Simulation summary

[HSE06] ordered Hf₀.₅Zr₀.₅O₂ in Pc, Al substituting for Hf, polar orthorhombic phase, Hf and Zr in alternate (001) planes, charge +1, spin 1, about C1 symmetry, nucleus: O with 1 Hf at 2.02 Å, 1 Zr at 2.12 Å and 1 O at 2.26 Å, 2.78 Å from the atom with the most spin (remark: a lower, rearranged state exists): p-orbital spin population in the atom's PAW sphere = 0.515 electrons
[r2SCAN+rVV10] vacancy of Cl in free-standing monolayer ZrNCl (β) (remark: a shallow level, mostly set by the cell's size; depends on the cell's size; such values missed their lab check): trap level Et − Ev (+/0) = 1.85 eV, trap depth Ec − Et (+/0) = 0.34 eV, vacuum-aligned ε(+1/0) = -5.10 eV
[r²SCAN] In₂O₃ in the amorphous state, O atom (bonded to 4 In; 2.73 Å from the defect) at an O vacancy holding two H (charge 0; as two H on metals; the missing O was bonded to 4 In; nearest metals In at 2.0 Å, In at 2.1 Å, In at 2.9 Å, In at 3.2 Å and In at 3.6 Å) (remark: such values missed their lab check; a learned potential made the glass; the structure isn't a minimum in HSE06): C_Q (e²qQ/h) of ¹⁷O = -2.13 MHz, EFG asymmetry parameter η = 0.71
[r2SCAN ΔSCF on r2SCAN+rVV10 geometries] clean W(110), O atom (in CH3O2S; bonded to S, and to W of the surface; one of 2 alike) of reacted MeSO3H (split into CH3O2S (on W) and OH (on W)), coverage 0.88 per nm² (remark: its lab check passed, but had no case like this; other products may be lower): O 1s XPS peak position on a Fermi-referenced binding-energy scale calibrated with one measured line = 531.37 eV
[HSE06 (relaxed in HSE06)] fluorine-on-oxygen substitutional defect in InGaZnO₄ (amorphous, low density, 4.75 g/cm³), at an O site originally bonded to Ga at 1.82 Å, In at 2.15 Å, In at 2.16 Å (remark: a learned potential made the glass; not checked against measurements; one site in one model): energy of reaction of ½F₂ with the oxygen vacancy of charge 0 to give a filled site of charge +1 (Fermi level at the bottom of the conduction band, negative if energetically favourable) = -4.12 eV, energy of reaction of ½F₂ with the oxygen vacancy of charge +2 to give a filled site of charge +1 (Fermi level at the bottom of the conduction band, negative if energetically favourable) = -4.70 eV
[HSE06 ΔSCF on r2SCAN+rVV10 geometries] OH-terminated amorphous HfO₂ (6.7 OH nm⁻²), O atom (bonded to H and C; donating an H bond to O) of intact adsorbed HCOOH, coverage 0.84 per nm² (remark: not checked against measurements; one small patch, and a learned potential made the glass; at best metastable, as a reacted form is lower): O 1s binding energy shift relative to O bonded to H and C in gas-phase HCOOH = -2.42 eV
[LDA] Y–Si co-doped polar o-phase ZrO₂ (Pca2_1) with Y on 6.25% and Si on 3.12% of cation sites, compensated by vacancies on 1.56% of O sites, stress-free, one quasi-random Zr29Y2SiO63 cell, uniform polarization reversal with oxygen crossing the cation planes, through Pbcm (remark: not checked against measurements): activation barrier for ferroelectric switching = 119.2 meV per formula unit, energy of the switched state relative to the initial state, with the dopant sites unchanged = 9.6 meV per formula unit, spontaneous polarisation along c, taken as half the switched charge = 71.8 μC/cm2
[scalar-relativistic PBE0] isolated neutral N–Ba diatomic system, lowest electronic state found, classical scattering by the repulsive part of the potential, by centre-of-mass energy (remark: not checked against measurements): elastic momentum-transfer cross section Qm at 100 eV = 3.07 Å², elastic momentum-transfer cross section Qm at 300 eV = 1.83 Å², elastic momentum-transfer cross section Qm at 1000 eV = 0.872 Å², elastic momentum-transfer cross section Qm at 3000 eV = 0.392 Å²